Simulation summary

orthorhombic Pd3Ge (Pnma) was studied in PET-OMat-S (machine-learned potential), where its cell volume per atom equals 15.5 Å3/atom.
Within vdW-DF-C09, a neutral S self-interstitial (S_{i}) in orthorhombic magnesium sulfide (MgS) (Pmmn) (supercell of 72 atoms) is found to have a calculated maximum bandgap in the neighbourhood of the Fermi energy of 2.585 eV and a calculated energy separation between the highest filled and lowest empty states of 2.585 eV.
Within PBEsol, the (110) face of orthorhombic CaAuInGa (Cmc21) (t_film = 4.2 Å) (remark: doubtful) is found to have an electronic density of states near the Fermi level (within about 0.2 eV) of 0.803 states/eV per atom.
Cl substituting for Cu (Cl_{Cu}) in cubic copper(I) tetracyanoborate (CuBC4N4) (P-43m) (1 of 4 replaced) was studied in r2SCAN, where its unit-cell parameter a equals 5.478 Å, its average distance from the dopant site to its 4 nearest neighbors equals 2.454 Å and its change in average atomic volume equals 5.244 %.
monoclinic Rb4Na2BiAs (C2/m) was studied in MACE-MPA-0 (machine-learned potential), where its shear sound speed (polycrystalline) equals 1.369 km s⁻¹ and its Debye temperature from elastic constants equals 130.0 K.
A 2D form of ordered Hf0.5Zr0.5TaSe4 was studied in r2SCAN, where its unit-cell parameter a equals 3.634 Å, its cell length b equals 12.65 Å and its thickness excluding van der Waals radii equals 3.272 Å.
Bi substituting for Nb (Bi_{Nb}) (7-fold site) in tetragonal Nb5Se4 (I4/m) (1 of 15 replaced) was studied in PBEsol, where its energy of substitution equals 3.63 eV.
The (010) face of monoclinic Ba5SnS6 (C2/m) (t_film = 19.9 Å) was studied in LDA, where its calculated direct band gap equals 2.033 eV.
Within r2SCAN, Sc substituting for Ca in rock-salt CaO (Fm-3m) (1 in 16) is found to have a unit-cell parameter a of 4.767 Å, an average distance from the dopant site to its 6 nearest neighbors of 2.241 Å and a change in average atomic volume of -1.715 %.
Within LDA, InAl2As3 (Cc) is found to have a harmonic average of the effective mass of holes over crystal directions of 0.153 m₀.
A neutral Ag self-interstitial (Ag_{i}) in tetragonal Au3Ag2 (P4/m) (supercell of 30 atoms) was studied in PBEsol, where its electronic density of states near the Fermi level (within about 0.4 eV) equals 0.252 states/eV per atom.
The (10-11) face of rhombohedral Ni2CuAl4 (R-3m) (t_film = 10.4 Å) was studied in HISS, where its electron work function equals 4.31 eV.
The (11-20) face of hexagonal PdNi5 (P-6m2) (t_film = 6.3 Å) was studied in vdW-DF-C09, where its magnetization M equals 0.63 μB/atom.
Within r2SCAN, Hg substituting for Au (Hg_{Au}) (site 2 of 2) in orthorhombic Au3Cu (Pmmn) (1 of 24 replaced) is found to have an electronic density of states near the Fermi level (within about 0.4 eV) of 0.285 states/eV per atom.
As substituting for O (site 2 of 3) in Ca3TeO6 (P21/c) (1 in 24) was studied in r²SCAN+D4, where its M_tot per cell equals 1 μB and its maximum atom-resolved spin moment equals 0.415 μB.
The (110) face of cubic TiIrCuAl (F-43m) (t_film = 6.4 Å) was studied in r2SCAN, where its average nearest-neighbor distance ⟨dNN⟩ equals 2.549 Å, its film thickness (nucleus to nucleus) equals 4.338 Å and its shortest nearest-neighbor distance equals 2.483 Å.